Simulation summary

Sc-doped polar orthorhombic Hf0.5Zr0.5O2 (Pca2₁) with Sc on 12.5% of cation sites and charge-compensating vacancies on 3.12% of O sites, (111) thin film, in-plane biaxial strain +2%, one Hf14Zr14Sc4O62 quasirandom supercell, homogeneous ferroelectric switching along the Pbcm path in which O²⁻ penetrates the cation planes by PBEsol (remark: the same calculation in r2SCAN+rVV10 missed its lab check; the polar phase is strongly distorted; real films switch at far lower fields) => intrinsic coercive field from the maximum slope of the switching path, forward 21.7 MV/cm, intrinsic coercive field from the maximum slope of the switching path, backward 14.4 MV/cm